Within DFT (r2SCAN), Mg6AuGa5 (No. 65) is found to have a resistivity × MFP, worst axis of 9.14 ×10⁻¹⁶ Ω m².
Ca2AgZn3 (No. 8) was studied in DFT (r2SCAN), where its resistivity × MFP, worst axis equals 18.1 ×10⁻¹⁶ Ω m².